Relaxed structures from a DFT study of Au on Si's site in SiC (P63mc); 4H polytype, on the hexagonal site of Si

They can include metastable forms, forms that only their symmetry keeps from distorting, and reference structures, such as a clean host or a free molecule. Many lattices were held, and may come from another functional. Learned potentials proposed many of the starting structures, and made any amorphous part.

A supercell with the defect (1 Au, 80 C and 79 Si atoms, charge -1, net moment 2 μB), relaxed in HSE06:
160
Lattice="-6.1558 10.6622 0 7.6948 -2.6655 -10.0772 -12.3116 -5.3311 0" pbc="T T T"
Si -4.614 2.663 -10.031
Si -1.544 2.665 -10.029
Si -3.077 5.315 -10.036
C -6.157 -5.33 -8.195
C -3.075 -5.331 -8.196
C -7.696 -2.665 -8.193
C -4.615 -2.66 -8.196
C -1.535 -2.663 -8.193
C 1.541 -2.664 -8.185
C 4.616 -2.667 -8.193
C -9.236 0 -8.187
C -6.165 0.002 -8.196
C -3.072 0.007 -8.195
C 0.003 0 -8.183
C 3.074 0.002 -8.195
C -10.775 2.665 -8.191
C -7.7 2.66 -8.194
C 1.542 2.664 -8.182
C -6.149 5.333 -8.195
C -0.001 5.331 -8.185
C -4.643 2.65 -8.14
C -1.512 2.653 -8.138
C -3.076 5.355 -8.144
Si -4.617 -6.22 -7.565
Si -6.156 -3.551 -7.567
Si -3.075 -3.551 -7.568
Si 0.001 -3.556 -7.56
Si -7.696 -0.89 -7.559
Si -4.618 -0.873 -7.577
Si -1.54 -0.886 -7.559
Si 1.537 -0.89 -7.558
Si 4.609 -0.893 -7.572
Si -9.237 1.778 -7.558
Si 3.079 1.776 -7.558
Si -7.685 4.437 -7.574
Si 1.536 4.442 -7.556
Si -0.003 7.108 -7.558
Si -6.169 1.771 -7.539
Si -3.077 1.781 -7.546
Si 0.01 1.771 -7.534
Si -4.615 4.441 -7.547
Si -1.539 4.442 -7.544
Si -3.078 7.115 -7.539
C -7.712 -6.227 -5.695
C -9.233 -3.555 -5.662
C -6.159 -3.549 -5.68
C -3.076 -3.549 -5.681
C -10.773 -0.889 -5.659
C -7.697 -0.889 -5.663
C -4.62 -0.861 -5.704
C -1.542 -0.887 -5.662
C 1.533 -0.889 -5.662
C -12.314 1.78 -5.661
C -9.238 1.779 -5.662
C -6.167 1.774 -5.65
C -3.076 1.781 -5.652
C -10.773 4.442 -5.676
C -7.679 4.433 -5.697
C -4.616 4.444 -5.653
C -6.158 7.108 -5.663
C 0.008 1.773 -5.642
C -1.536 4.446 -5.649
C -3.081 7.114 -5.648
Si -6.166 -5.331 -5.068
Si -4.616 -2.644 -5.08
Si -9.222 5.33 -5.071
Si -10.767 -2.666 -5.032
Si -7.69 -2.667 -5.04
Si -1.544 -2.666 -5.041
Si -12.31 0.005 -5.035
Si -9.233 0.003 -5.038
Si -6.155 0.001 -5.041
Si -3.083 0.005 -5.042
Si -0.002 -0.002 -5.032
Si 3.076 -0.003 -5.043
Si -13.854 2.672 -5.037
Si -10.775 2.674 -5.038
Si -7.698 2.671 -5.039
Si -4.621 2.666 -5.037
Si -1.535 2.668 -5.034
Si -6.156 5.329 -5.04
Si -3.077 5.334 -5.034
Si -4.621 7.998 -5.035
C -4.613 -2.453 -3.269
C -9.051 5.234 -3.254
C -9.261 -5.333 -3.151
C -6.163 0.016 -3.15
C -3.068 0.024 -3.15
C -12.494 5.229 -3.25
C -7.694 7.998 -3.151
C -10.771 -2.664 -3.144
C -7.696 -2.666 -3.15
C -12.306 0.003 -3.146
C -9.234 0.001 -3.148
C -0.008 -0.001 -3.145
C -13.863 2.648 -3.147
C -10.774 2.669 -3.147
C -7.686 2.655 -3.148
C -4.615 2.667 -3.146
C -1.533 2.674 -3.144
C -6.13 5.332 -3.148
C -3.073 5.327 -3.145
C -4.621 7.996 -3.146
Si -10.783 -4.443 -2.519
Si -7.712 -4.446 -2.518
Si -12.307 -1.771 -2.519
Si -9.229 -1.776 -2.519
Si -6.155 -1.768 -2.522
Si -3.073 -1.761 -2.525
Si -13.851 0.883 -2.519
Si -10.769 0.895 -2.519
Si -7.694 0.89 -2.518
Si -4.616 0.891 -2.521
Si -1.537 0.899 -2.519
Si -12.322 3.546 -2.515
Si -15.393 3.553 -2.522
Si -9.227 3.552 -2.515
Si -6.153 3.556 -2.52
Si -3.077 3.554 -2.52
Au -10.772 6.237 -2.468
Si -7.677 6.219 -2.517
Si -4.606 6.219 -2.518
Si -6.16 8.884 -2.517
C -10.774 -4.444 -0.624
C -12.309 -1.775 -0.625
C -9.228 -1.777 -0.624
C -6.146 -1.781 -0.624
C -13.85 0.887 -0.624
C -10.769 0.892 -0.624
C -7.691 0.888 -0.622
C -4.616 0.888 -0.624
C -1.539 0.888 -0.623
C -15.394 3.552 -0.627
C -12.315 3.556 -0.618
C -9.228 3.559 -0.619
C -6.155 3.555 -0.623
C -3.077 3.554 -0.624
C -13.848 6.213 -0.62
C -7.697 6.215 -0.617
C -4.616 6.219 -0.621
C -9.24 8.88 -0.624
C -6.159 8.883 -0.621
C -10.773 6.208 -0.343
Si -10.77 -2.666 -0.005
Si -7.684 -2.67 -0.007
Si -12.309 0.002 -0.005
Si -9.23 0.001 -0.004
Si -6.153 -0.007 -0.002
Si -3.081 -0.009 -0.005
Si -0.003 -0.003 -0.003
Si -13.854 2.668 -0.006
Si -10.77 2.675 -0.006
Si -7.696 2.667 0
Si -4.62 2.664 -0.005
Si -1.538 2.665 -0.004
Si -15.388 5.328 -0.005
Si -6.16 5.331 0.001
Si -3.079 5.33 -0.003
Si -7.705 7.991 -0.003
Si -4.62 7.996 -0.001

A supercell with the defect (1 Au, 80 C and 79 Si atoms, charge -1), relaxed in HSE06:
160
Lattice="-6.1558 10.6622 0 7.6948 -2.6655 -10.0772 -12.3116 -5.3311 0" pbc="T T T"
Si -3.081 5.307 -10.059
Si -4.635 2.647 -10.033
Si -1.537 2.652 -10.044
C -6.157 -5.332 -8.191
C -3.075 -5.331 -8.193
C -7.696 -2.667 -8.192
C -4.616 -2.661 -8.196
C -1.533 -2.665 -8.196
C 1.543 -2.672 -8.192
C 4.616 -2.672 -8.194
C -9.237 0.001 -8.186
C -6.169 0 -8.197
C -3.071 0.005 -8.199
C 0.006 -0.004 -8.187
C 3.077 -0.004 -8.194
C -10.776 2.668 -8.186
C -7.703 2.66 -8.191
C -1.515 2.652 -8.151
C 1.544 2.663 -8.184
C -6.149 5.33 -8.197
C -3.075 5.336 -8.163
C 0.001 5.33 -8.187
C -4.646 2.646 -8.144
Si -4.617 -6.216 -7.555
Si -6.157 -3.553 -7.563
Si -3.073 -3.55 -7.568
Si 0.003 -3.56 -7.563
Si -7.699 -0.891 -7.559
Si -4.62 -0.872 -7.582
Si -1.538 -0.889 -7.562
Si 1.54 -0.898 -7.561
Si 4.612 -0.896 -7.568
Si -9.24 1.78 -7.554
Si -3.078 1.778 -7.552
Si 3.08 1.772 -7.559
Si -7.686 4.437 -7.572
Si -4.617 4.434 -7.552
Si -1.535 4.437 -7.551
Si 1.537 4.441 -7.557
Si -3.077 7.104 -7.55
Si -0.002 7.108 -7.556
Si -6.173 1.769 -7.54
Si 0.011 1.768 -7.541
C -7.712 -6.225 -5.683
C -9.237 -3.555 -5.663
C -6.16 -3.545 -5.674
C -3.072 -3.544 -5.685
C -10.775 -0.887 -5.66
C -7.703 -0.887 -5.664
C -4.623 -0.855 -5.713
C -1.543 -0.887 -5.667
C 1.532 -0.893 -5.665
C -12.314 1.783 -5.659
C -9.242 1.784 -5.658
C -6.169 1.775 -5.652
C -3.076 1.782 -5.658
C -7.677 4.435 -5.695
C -4.613 4.441 -5.658
C -1.534 4.445 -5.655
C -10.773 4.454 -5.661
C -6.156 7.105 -5.666
C -3.08 7.108 -5.658
C 0.006 1.772 -5.649
Si -4.611 -2.634 -5.085
Si -9.212 5.341 -5.063
Si -6.168 -5.323 -5.047
Si -10.771 -2.664 -5.034
Si -7.696 -2.664 -5.04
Si -1.54 -2.665 -5.044
Si -12.31 0.007 -5.036
Si -9.236 0.007 -5.038
Si -6.158 0.002 -5.045
Si -3.084 0.005 -5.046
Si -0.004 -0.003 -5.036
Si 3.069 -0.001 -5.039
Si -10.776 2.682 -5.032
Si -7.697 2.673 -5.038
Si -4.62 2.664 -5.04
Si -1.535 2.668 -5.037
Si -6.151 5.329 -5.039
Si -3.075 5.33 -5.038
Si -4.619 7.994 -5.039
Si -1.544 8 -5.036
C -4.594 -2.445 -3.283
C -7.701 -2.663 -3.151
C -6.163 0.016 -3.154
C -3.063 0.032 -3.154
C -12.522 5.229 -3.207
C -9.025 5.254 -3.245
C -7.683 8.003 -3.156
C -9.277 -5.325 -3.15
C -10.774 -2.657 -3.145
C -12.304 0.01 -3.147
C -9.236 0.009 -3.149
C -0.011 0.004 -3.148
C -13.869 2.645 -3.148
C -10.776 2.683 -3.142
C -7.684 2.66 -3.148
C -4.613 2.666 -3.149
C -1.53 2.678 -3.147
C -6.113 5.334 -3.148
C -3.067 5.325 -3.148
C -4.618 7.998 -3.149
Si -10.793 -4.436 -2.519
Si -7.732 -4.443 -2.51
Si -12.307 -1.764 -2.52
Si -9.232 -1.769 -2.52
Si -6.149 -1.774 -2.535
Si -3.067 -1.757 -2.541
Si -13.851 0.884 -2.521
Si -10.769 0.905 -2.519
Si -7.692 0.893 -2.521
Si -4.614 0.889 -2.526
Si -1.539 0.903 -2.522
Si -12.334 3.549 -2.506
Si -15.396 3.559 -2.523
Si -9.223 3.566 -2.516
Si -6.147 3.56 -2.521
Si -3.075 3.554 -2.522
Si -7.657 6.224 -2.524
Si -4.596 6.222 -2.52
Au -10.769 6.256 -2.499
Si -6.156 8.89 -2.521
C -10.781 -4.441 -0.622
C -12.311 -1.775 -0.624
C -9.231 -1.777 -0.624
C -6.148 -1.79 -0.634
C -13.851 0.885 -0.625
C -10.768 0.891 -0.625
C -7.688 0.883 -0.625
C -4.615 0.882 -0.628
C -1.542 0.886 -0.624
C -12.322 3.546 -0.614
C -15.396 3.554 -0.628
C -9.223 3.551 -0.621
C -6.15 3.552 -0.623
C -3.077 3.551 -0.625
C -13.861 6.212 -0.615
C -7.692 6.213 -0.622
C -4.612 6.22 -0.622
C -9.239 8.872 -0.635
C -6.158 8.885 -0.622
C -10.793 6.173 -0.374
Si -10.773 -2.665 -0.003
Si -7.688 -2.673 -0.009
Si -12.31 0.002 -0.005
Si -9.23 0 -0.006
Si -6.151 -0.015 -0.009
Si -3.082 -0.016 -0.009
Si -0.006 -0.001 0
Si -13.86 2.664 -0.005
Si -10.77 2.673 -0.007
Si -7.69 2.661 -0.003
Si -4.616 2.658 -0.006
Si -1.539 2.662 -0.003
Si -15.397 5.328 -0.002
Si -6.155 5.329 0
Si -3.077 5.328 -0.003
Si -7.702 7.989 -0.007
Si -4.62 7.997 -0.001
